DFT results

luzonite-type Ga3InAs4 (110) was studied in r2SCAN+rVV10, where its electron affinity at the semilocal level equals 4.32 eV and its semi-local DFT ionization potential (IP) equals 5.09 eV.
Within r2SCAN+rVV10, GaLiTe2 (112) (#115) (remark: about 1.6 eV less on a face of like energy) is found to have an electron affinity at the semilocal level of 4.45 eV and a semi-local DFT ionization potential (IP) of 5.51 eV.
MgCsSiTe3 (001) (#60) was studied in r2SCAN+rVV10 (remark: edges about 2.3 eV deeper on a face of like energy), where its electron affinity at the semilocal level equals 1.05 eV and its semi-local DFT ionization potential (IP) equals 3.31 eV.
Within r2SCAN+rVV10, Cr2Li2O7 (001) (#62) (remark: about 0.4 eV less on a face of like energy) is found to have an electron affinity at the semilocal level of 5.50 eV and a semi-local DFT ionization potential (IP) of 8.48 eV.
Within r²SCAN, the (013) surface of Ac2S3 (Pnma) is found to have an electron affinity at the semilocal level of 3.10 eV and a semi-local DFT ionization potential (IP) of 4.62 eV.
ScSm2Ba3Li3O9 (011) (#15) was studied in r2SCAN+rVV10 (remark: 4f levels left out), where its electron affinity at the semilocal level equals 1.62 eV and its semi-local DFT ionization potential (IP) equals 5.02 eV.
Within r2SCAN+rVV10, WNb5Li6OF35 (001) (#1) is found to have an electron affinity at the semilocal level of 6.74 eV and a semi-local DFT ionization potential (IP) of 8.69 eV.
The (111) surface of LaYO2(CN2) (P2/m) was studied in r2SCAN+rVV10, where its electron affinity at the semilocal level equals 1.40 eV and its semi-local DFT ionization potential (IP) equals 5.45 eV.